Computed values

crystal & space group & case & functional & remark & result \\
\hline
Ti2Ta2NbWCo2 & P-4m2, no. 115 & (1,1) superlattice & DFT-PBEsol & - & Debye temperature derived from elastic moduli 365.5 K \\
Tl2Ag2SeS & P4mm & 1 + 1 superlattice & DFT-PBEsol & doubtful: the gap is so narrow that the bands may be inverted & hole effective mass (harmonic mean over directions) 0.610 mₑ \\
PbS2 & Pnnm, no. 58 & - & G0W0+BSE & - & 50th-percentile optical transition energy 3.924 eV \\
Y5C & R-3m, no. 166 & - & MACE-MPA-0 (machine-learned potential) & - & volume per atom 27.8 Å³/atom \\
In2Cu5Ir5 & P2/m, no. 10 & (1,1) superlattice & DFT (r2SCAN) & - & volume per atom 14.4 Å³/atom \\
Cu3Ti & Pmmn & - & DFT-PBEsol & - & volume per atom 12.4 Å³/atom \\
Ti2AgAu & P2/m & 2 + 2 superlattice & EAM (force field) & - & volume per atom 17.8 Å³/atom \\
Y4CdAuZn2 & Pmm2, no. 25 & (1,1) superlattice & DFT-PBEsol & - & density of electronic states g(E) within roughly 0.4 eV on either side of the Fermi level 0.842 states/eV per atom \\
MoWO6 & P3, no. 143 & (1,1) superlattice & DFT (r2SCAN) & - & volume per atom 12.1 Å³/atom \\